Simulation summary

Calculations on ordered CaCd0.5Zn0.5Se2 (Amm2) with r²SCAN yield a D_calc of 3.932 g/cm3 and a nearest-neighbor distance averaged over all atoms of 2.615 Å.
With r²SCAN, we obtain for Sn3HgS4 (P-43m) a D_calc of 4.445 g/cm3, a nearest-neighbor distance averaged over all atoms of 2.678 Å, a lattice parameter a of 6.349 Å and an average distance from the Sn site to its 4 nearest neighbors of 2.801 Å.